First-principles data

rhombohedral CaHgO2(11-20) slab (space group R-3m), 7.1 Å film; MVS; conduction band minimum below the vacuum level: 2.1 eV
TaW2Mo8 (space group C2/m), (110) surface, 8.3 Å film; HSE06; electronic DOS in a window of about ±0.2 eV centered on the Fermi energy: 0.651 states/eV per atom
monoclinic F6In2Ti (space group C2/m), Cl_F defect (site 1 of 2), 1 in 18; PBEsol; energy of substitution: 2.2 eV
tetragonal AuFe2Pd3(110) slab (space group P4/mmm), 5.8 Å film; r2SCAN; total magnetic moment per atom: 1.3 μB/atom
monoclinic GePd2Se6Si (space group Cm); vdW-DF-cx; volume per atom: 24 Å^3/atom
orthorhombic Ge5Sn (space group Pmm2), V_Ge (q = 0) defect (site 7 of 7), 24-atom cell; LDA; electronic DOS in a window of about ±0.4 eV centered on the Fermi energy: 0.271 states/eV per atom
Hf2TiMoN2 (space group Amm2); mBEEF; electronic DOS in a window of about ±0.4 eV centered on the Fermi energy: 0.504 states/eV per atom
orthorhombic Mg2Rh(010) slab (space group Cmcm), 13.6 Å film; HISS (remark: doubtful: it includes the strain energy of another functional's geometry); surface energy per unit area: 1.3 J m-2
triclinic Bi5Fe2O12 (space group P-1), Se_O defect (site 3 of 4), 1 in 24; r2SCAN (remark: not the ground state; doubtful: the cells may differ in a second way, such as a distortion that only some of them made, so their differences needn't come from the stated change); electronic DOS in a window of about ±0.4 eV centered on the Fermi energy: 0.106 states/eV per atom; DOS spin polarization near E_F: -10.49 %; maximum site-projected spin moment: 3.168 μ_B
monoclinic Co3In2O8(110) slab (space group C2/m), 4.9 Å film; r2SCAN; surface energy per unit area: 1.4 J m-2
cubic V3W5 (space group Im-3m); MS2; electronic DOS in a window of about ±0.4 eV centered on the Fermi energy: 0.646 states/eV per atom
MoCo4 (space group C2/m); SOGGA; total magnetic moment per atom: 0.8 μB/atom
orthorhombic As3B2In3P2 (space group Imm2); PBEsol (remark: doubtful: it relaxed to a cell whose proportions differ from the given one's by over 8%); volume per atom: 21 Å^3/atom
Bi3Sb3S2Te7 (space group P1), As substituting for Te (site 1 of 7), 1 in 14; SevenNet-0+D3(BJ) (machine-learned potential); energy of substitution: 0.6 eV
trigonal HfS3TeZr (space group P-3m1), V_Zr (q = 0) defect, 36-atom cell, from the pure elements; rev-vdW-DF2 (remark: doubtful: it includes the strain energy of another functional's geometry); formation energy E_f: 4.5 eV
monoclinic Mo3Se2Te6W (space group Cm), W_Mo (q = 0) defect (site 2 of 3), 24-atom cell, from the pure elements; BEEF-vdW (remark: doubtful: it includes the strain energy of another functional's geometry); formation energy E_f: 0.5 eV
cubic AlAuCuMn (space group F-43m); r2SCAN; electronic DOS in a window of about ±0.4 eV centered on the Fermi energy: 0.325 states/eV per atom; DOS spin polarization near E_F: -17.64 %; maximum site-projected spin moment: 3.941 μ_B
monoclinic As2Ba2Ge (space group P21/c); PBEsol+D3(BJ); E_f: -0.9 eV/atom
Cd4ZnS4Se (space group Imm2), (010) surface, 6.1 Å film; PET-OMat-S (machine-learned potential); surface energy per unit area: 0.4 J m-2
AlGaPAs (space group I-4m2); MACE-MPA-0 (machine-learned potential) (remark: doubtful: the cell and its end members may not have kept one structure); excess enthalpy over a mechanical mixture of P4/mmm Al2PAs and P4/mmm Ga2PAs: 9.056 meV atom⁻¹
monoclinic Cs2K2O4Os(010) slab (space group C2/m), 9.6 Å film; HSE06; E_vac − E_VBM: 3.2 eV
triclinic Mo4S4Se3Te (space group P1), As_S defect (site 1 of 4), 1 in 8; rVV10 (remark: doubtful: it relaxed to a cell whose proportions differ from the given one's by over 8%); energy of substitution: 1.6 eV
tetragonal B2RuTi2(100) slab (space group P4/mbm), 5.8 Å film; r2SCAN; theoretical energy band gap: 0.0 eV
tetragonal MoNi2Ti3 (space group P4/mmm); r2SCAN; electronic DOS in a window of about ±0.4 eV centered on the Fermi energy: 1.024 states/eV per atom